[r²SCAN] monoclinic Pb3CdSeTe3 in #8: directionally averaged hole effective mass (harmonic mean) = 0.271 mₑ
[HSE] orthorhombic ordered In0.6Al0.4As0.8Sb0.2 in #44, (1 0 0) facet, slab thickness = 8.5 Å: average nearest-neighbor distance = 2.544 Å, slab thickness d between the centres of the outermost atoms = 7.618 Å, shortest interatomic distance = 2.432 Å
[BEEF-vdW] tetragonal VPtGa in #107, neutral Ga vacancy (Vac(Ga)), 27-atom host supercell, chemical potentials taken from the elemental phases (remark: doubtful: it includes the strain energy of another functional's geometry): E_form = 1.0 eV
[GGA-PBEsol] tetragonal CrHfCN in #123, Pb replacing Hf (PbHf), on 1 of 8 sublattice sites: substitutional energy = 8.2 eV
[HSE] cubic Ti4P3 in #220, neutral P-on-Ti antisite defect (PTi), supercell of 28 atoms, under phosphorus-rich conditions (remark: doubtful: it includes the strain energy of another functional's geometry): E_form = 0.8 eV
[r²SCAN] V4Mo4Cr in I4/mmm: formation energy from the elements = -0.1 eV atom⁻¹
[EAM (force field)] trigonal TiTaW in #156: lowest optical phonon frequency at Γ (imaginary shown as negative) = 96.06 1/cm
[GGA-PBEsol] trigonal Ag3AlGa2S6 in #157: atomic volume = 18 Å³/atom
[AM05] hexagonal W2Cr2CN3 in #187, Mo replacing W (MoW), 5.56% Mo-doped: electronic density of states near the Fermi level (within about 0.4 eV) = 0.566 states/eV per atom
[GGA-PBEsol] triclinic AuInTe4 in #2: electronic density of states near the Fermi level (within about 0.4 eV) = 0.493 states/eV per atom, Hill shear modulus = 19.03 GPa, E_VRH = 50.66 GPa, Voigt-Reuss-Hill Poisson ratio ν_VRH = 0.331, aggregate compressional wave velocity VP = 3.020 km/s, polycrystalline transverse sound velocity = 1.518 km/s
[HSE] YI3, La substituting for Y in a sheet, 1 in 8: substitutional energy = -0.3 eV
[r²SCAN] BaSrGe2N4 in I-4: atomic volume = 15 Å³/atom
[r²SCAN] tetragonal Al2NP in #115, O replacing N (ON), on 1 of 8 sublattice sites: lattice parameter a = 3.503 Å, c-axis length = 4.829 Å, mean dopant–neighbour distance over the 4 closest atoms = 2.080 Å, change in cell volume per atom = 0.090 %
[LDA] Ta2Ru in P4/mmm: electronic density of states near the Fermi level (within about 0.2 eV) = 0.835 states/eV per atom
[rVV10] monoclinic Sc2BiSbTe6 in #6, isolated sheet, layer count 1 (remark: doubtful): ionization potential (IP) = 4.8 eV
[HSE] hexagonal Ca2PtGe3 in #191, Na replacing Ca (NaCa) (next to 8 Ge and 4 Pt), on 1 of 8 sublattice sites (remark: doubtful: it includes the strain energy of another functional's geometry): substitutional energy = 1.7 eV
[HSE] tetragonal Ta4VMo in #139: theoretical band gap = 0.0 eV
[r²SCAN] trigonal WCoGe in #157, Sn replacing Ge (SnGe) (9-fold site), on 1 of 9 sublattice sites: substitutional energy = 1.5 eV
[EAM (force field)] rhombohedral CoPt2Cu in #160, (11-20) facet, slab thickness = 6.7 Å: surface energy σ = 2.4 J/m^2
[r²SCAN] Mg6RhBi2 in P-62m: atomic volume = 23 Å³/atom
[GGA-PBEsol] monoclinic Ca5Ag in #12: θD from elastic constants = 199.9 K
[PBEsol+DMFT] Na3MoCl6 in P-31c: maximum long-time d-shell magnetic moment in the paramagnetic phase = 2.845 μ_B, largest instantaneous d-electron local moment = 3.025 μ_B
[LDA] orthorhombic AlBP2 in #31, Ga replacing Al (GaAl), on 1 of 8 sublattice sites (remark: doubtful: it includes the strain energy of another functional's geometry): substitutional energy = 0.3 eV
[LDA] trigonal TiMo3Ga2C2 in #156, (11-20) facet, slab thickness = 6.1 Å: electronic density of states near the Fermi level (within about 0.2 eV) = 0.819 states/eV per atom